| compound | space group | theory | result |
|---|---|---|---|
| Cr4Ta2SiC4P | Pmma | r²SCAN | density 8.33 g/cm³; energy above competing phases 70 meV/atom; cohesive energy 6.01 eV/atom; states at Fermi level 0.48 per eV per atom |
| In4Ni2O9 | Cmcm | r2SCAN+U | formation energy -1.5 eV/atom |